First-principles data

## single-layer WSe2 nanosheet, one impact of a neutral 25 eV H atom, normal incidence, aimed 0.1 Å from the highest W atom, path passing 1.84 Å from one top Se and 1.87 Å from another, slab at 0 K, depth below the host's highest atom (negative above)
r2SCAN molecular dynamics results
remark: one trajectory, not a mean
projectile kinetic energy Ek at time 5.4 fs: 0.47 eV
projectile kinetic energy Ek at time 6.5 fs: 21.02 eV
projectile kinetic energy Ek at time 7.4 fs: 23.91 eV
projectile kinetic energy Ek at time 8.3 fs: 24.23 eV
projectile kinetic energy Ek at time 10.2 fs: 24.57 eV
projectile kinetic energy Ek at time 11.1 fs: 24.53 eV

## bare TiN(100), one impact of a neutral 25 eV Cl atom, incident along the normal, on a line that passes 1.08 Å from N at the top and 1.12 Å from Ti 0.2 Å below the top, slab at 0 K, depths below the host's highest atom, negative above it
r2SCAN molecular dynamics results
remark: the total energy wasn't well conserved; one trajectory, not a mean
projectile kinetic energy Ek at time 0.7 fs: 27.83 eV
projectile kinetic energy Ek at time 5.8 fs: 28.17 eV
projectile kinetic energy Ek at time 10.9 fs: 27.34 eV
projectile kinetic energy Ek at time 16.3 fs: 21.37 eV
projectile kinetic energy Ek at time 21 fs: 10.60 eV
projectile kinetic energy Ek at time 24.9 fs: 6.01 eV

## hydroxylated monoclinic HfO2(-111) with 2.3 terminal OH and 2.3 bridging OH per nm², after 4.6 exchanges per nm² of OH for F, one impact of a neutral 50 eV Ar atom, normal incidence, aimed 0.1 Å from the highest Hf atom, on a line passing 1.88 Å from an F 0.6 Å above the top and 0.10 Å from an Hf 0.4 Å below the top, slab at 0 K, depths below the host's highest atom, negative above it
r2SCAN molecular dynamics results
remark: the pseudopotentials make the closest collision's repulsion too high; one trajectory, not a mean
projectile kinetic energy Ek at time 26.8 fs: 12.97 eV
projectile kinetic energy Ek at time 33.7 fs: 21.32 eV
projectile kinetic energy Ek at time 40.1 fs: 21.65 eV
projectile kinetic energy Ek at time 46.4 fs: 21.69 eV

## self-supported h-BN sheet one atomic layer thick, one impact of a neutral 5 eV F atom, incidence angle 0°, b = 0.71 Å from the top B and b = 0.73 Å from the top N, T_slab = 0 K, depth below the uppermost host atom, negative above
r2SCAN molecular dynamics results
remark: one trajectory, not a mean
projectile kinetic energy Ek at time 1.2 fs: 5.46 eV
projectile kinetic energy Ek at time 9.6 fs: 5.75 eV
projectile kinetic energy Ek at time 17.8 fs: 5.63 eV
projectile kinetic energy Ek at time 27.7 fs: 0.70 eV
projectile kinetic energy Ek at time 33.8 fs: 0.15 eV
projectile kinetic energy Ek at time 74.4 fs: 0.02 eV

## monolayer of MoS2, one impact of a neutral 50 eV Ar atom, incident at 75° from the normal, on a line that passes 1.18 Å from S at the top and 0.63 Å from S at the top, slab at 0 K, depths below the host's highest atom, negative above it
r2SCAN molecular dynamics results
remark: one trajectory, not a mean
projectile kinetic energy Ek at time 25.9 fs: 49.63 eV
projectile kinetic energy Ek at time 30.1 fs: 49.43 eV
projectile kinetic energy Ek at time 55.6 fs: 46.54 eV
projectile kinetic energy Ek at time 61.7 fs: 42.85 eV
projectile kinetic energy Ek at time 73.4 fs: 44.66 eV
projectile kinetic energy Ek at time 95.6 fs: 45.03 eV

## α-quartz SiO2(0001) with 9.7 geminal silanols per nm² and an OH-for-Cl exchange density of 9.7 nm⁻², one impact of a neutral 50 eV Ar atom, impinging along the normal, aimed 0.1 Å from the highest Si, with the line 1.31 Å from an Cl atom 1.5 Å over the top and 0.10 Å from an Si atom in the top level, surface at 0 K, depths below the host's highest atom (above it negative)
r2SCAN molecular dynamics results
remark: one trajectory, not a mean
projectile kinetic energy Ek at time 28.1 fs: 16.49 eV
projectile kinetic energy Ek at time 30.6 fs: 12.40 eV
projectile kinetic energy Ek at time 51.4 fs: 4.38 eV
projectile kinetic energy Ek at time 96.8 fs: 1.49 eV
projectile kinetic energy Ek at time 119.3 fs: 1.47 eV
projectile kinetic energy Ek at time 166.5 fs: 1.46 eV